DFT (r2SCAN) gives VMnC (P4/mmm) a net magnetic moment of 0.00 μB/atom.

DFT (r2SCAN) predicts that Hf2V3FeC2 (P4mm) has a net magnetic moment of 0.00 μB/atom.

r2SCAN+U+rVV10 gives AgMnSbO4F2 (P-1) a net magnetic moment of 0.00 μB/atom.

r2SCAN+rVV10 gives Ti2Ni3Bi3 (C2/m) (remark: the magnetic order is undecided) a net magnetic moment of 0.02 μB/atom.